Simulation summary

Crystal & Symmetry & System & Theory & Result \\
\hline
orthorhombic AgMgPdPt & No. 47 & - & vdW-DF2 & lowest optical-branch frequency at the BZ center (negative for an imaginary mode) 75.54 cm⁻¹ \\
Cd3HgS2Se2 & R3m & +2.25% shear strain between [0001] and [11-20] & PBEsol & lowest optical-branch frequency at the BZ center (negative for an imaginary mode) 21.04 cm⁻¹ \\
tetragonal BaIn$_{2}$O$_{2}$ & No. 141 & - & PBEsol & lowest optical-branch frequency at the BZ center (negative for an imaginary mode) -281.3 cm⁻¹ \\
cubic La$_{2}$O$_{4}$Sr & No. 227 & - & PBEsol & lowest optical-branch frequency at the BZ center (negative for an imaginary mode) 61.04 cm⁻¹ \\
monoclinic Cu$_{3}$IrMg$_{6}$Rh$_{2}$ & No. 12 & - & PBEsol & lowest optical-branch frequency at the BZ center (negative for an imaginary mode) 47.83 cm⁻¹ \\
monoclinic Cd$_{2}$MgSTe$_{2}$ & No. 8 & - & PET-OMAD-S (machine-learned potential) & lowest optical-branch frequency at the BZ center (negative for an imaginary mode) 37.19 cm⁻¹; isotropic average of the lattice thermal conductivity tensor at 300 K 4.016 W/(m K); average lattice thermal conductivity of the isotopically pure crystal at 300 K 4.087 W/(m K) \\
CrB-type yttrium monosilicide & No. 63 & +0.8% [100] uniaxial strain & HSE06 & lowest optical-branch frequency at the BZ center (negative for an imaginary mode) 152.6 cm⁻¹ \\
rhombohedral F$_{6}$MoV & No. 148 & +2.25% [11$\bar{2}$0] uniaxial strain & HISS & lowest optical-branch frequency at the BZ center (negative for an imaginary mode) 84.35 cm⁻¹ \\
tetragonal ordered BaS$_{0.5}$Te$_{0.5}$ & No. 123 & - & PBEsol & lowest optical-branch frequency at the BZ center (negative for an imaginary mode) 42.04 cm⁻¹ \\
trigonal STe$_{2}$Zn$_{3}$ & No. 156 & - & PBEsol & lowest optical-branch frequency at the BZ center (negative for an imaginary mode) 37.82 cm⁻¹; isotropic average of the lattice thermal conductivity tensor at 300 K 7.664 W/(m K); lattice thermal conductivity perpendicular to the c axis at 300 K 7.609 W/(m K); c-axis lattice thermal conductivity at 300 K 7.774 W/(m K); average lattice thermal conductivity of the isotopically pure crystal at 300 K 7.890 W/(m K) \\
orthorhombic As$_{2}$SSc$_{3}$ & No. 71 & -3% (100) biaxial strain & HSE06 & lowest optical-branch frequency at the BZ center (negative for an imaginary mode) 120.7 cm⁻¹ \\
cubic AgMgNiSc & No. 216 & with the lattice vectors of MgScPdNi & r2SCAN & lowest optical-branch frequency at the BZ center (negative for an imaginary mode) 115.5 cm⁻¹ \\